We ran r2SCAN meta-GGA on Pt4P [R-3m] and found that its net magnetic moment μ is 0.00 Bohr magnetons per atom.
When Ti<sub>5</sub>AlB<sub>8</sub> [P6<sub>3</sub>/mmc] is calculated with r2SCAN meta-GGA, the net magnetic moment μ is 0.00 Bohr magnetons per atom.
We ran r2SCAN meta-GGA on Mo<sub>5</sub>TcGe<sub>6</sub>Si<sub>6</sub> [Cmm2] and found that its net magnetic moment μ is 0.00 Bohr magnetons per atom.
We ran r2SCAN meta-GGA on Na3SF [Im-3] and found that its net magnetic moment μ is 0.00 Bohr magnetons per atom.
We ran HSEsol on Ag<sub>8</sub>In<sub>8</sub>SbTe<sub>7</sub>S<sub>7</sub>At [P1] and found that its net magnetic moment μ is 0.00 Bohr magnetons per atom.
When ZnAl<sub>2</sub>SiAs<sub>4</sub> [P222<sub>1</sub>] is calculated with HSE06 hybrid DFT, the net magnetic moment μ is 0.00 Bohr magnetons per atom.
When PdZn<sub>2</sub> [P6<sub>2</sub>22] is calculated with r2SCAN meta-GGA, the net magnetic moment μ is 0.00 Bohr magnetons per atom.
When SrCuPdAlS<sub>4</sub> [I-4] is calculated with HSE06 hybrid DFT, the net magnetic moment μ is 0.00 Bohr magnetons per atom.
When Mg<sub>2</sub>ZnO<sub>3</sub> [C2/c] is calculated with r2SCAN+rVV10, the net magnetic moment μ is 0.00 Bohr magnetons per atom.
We ran r2SCAN+rVV10 on LaTh<sub>2</sub>Ni [Pnma] and found that its net magnetic moment μ is 0.00 Bohr magnetons per atom.
We ran r2SCAN meta-GGA on Na<sub>2</sub>Ti<sub>2</sub>As<sub>2</sub>O [I4/mmm] and found that its net magnetic moment μ is 0.00 Bohr magnetons per atom.
When Hf24Si7PoO64 [C2] is calculated with r2SCAN meta-GGA, the net magnetic moment μ is 0.00 Bohr magnetons per atom.
When NaSr<sub>2</sub>GdSn<sub>12</sub>O<sub>16</sub> [Pm] is calculated with r2SCAN meta-GGA (remark: the magnetic order is undecided), the net magnetic moment μ is 0.22 Bohr magnetons per atom.
When cubic dicalcium stannide is calculated with r2SCAN+rVV10, the net magnetic moment μ is 0.00 Bohr magnetons per atom.
When TlLaSe<sub>2</sub> [R-3m] is calculated with r2SCAN meta-GGA, the net magnetic moment μ is 0.00 Bohr magnetons per atom.
When triclinic NaMnW2O8 [P-1, No. 2] is calculated with r2SCAN meta-GGA, the net magnetic moment μ is 0.00 Bohr magnetons per atom.
When Gd<sub>3</sub>Sb<sub>5</sub>O<sub>12</sub> [I-43m] is calculated with r2SCAN meta-GGA (remark: the magnetic order is undecided), the net magnetic moment μ is 0.35 Bohr magnetons per atom.
When ZnInAlSnN4 [P21] is calculated with r2SCAN+rVV10, the net magnetic moment μ is 0.00 Bohr magnetons per atom.
When Lu<sub>2</sub>Mn<sub>2</sub>B<sub>7</sub>C [Pmc2<sub>1</sub>] is calculated with r2SCAN meta-GGA, the net magnetic moment μ is 0.00 Bohr magnetons per atom.
We ran r2SCAN meta-GGA on Fe<sub>7</sub>Co<sub>9</sub> [Pm-3m] and found that its net magnetic moment μ is 2.35 Bohr magnetons per atom.
We ran r2SCAN+rVV10 on Ti<sub>2</sub>Ru<sub>4</sub>SnGe [I4<sub>1</sub>/amd] and found that its net magnetic moment μ is 0.00 Bohr magnetons per atom.
When cubic indium mononitride is calculated with HSE06 hybrid DFT, the net magnetic moment μ is 0.00 Bohr magnetons per atom.
When Mg2Ni2Ta2O9 [Pbcn] is calculated with r2SCAN+U (remark: the magnetic order is undecided), the net magnetic moment μ is 0.00 Bohr magnetons per atom.
When Fe5Al8 [I-43m] is calculated with r2SCAN meta-GGA, the net magnetic moment μ is 0.00 Bohr magnetons per atom.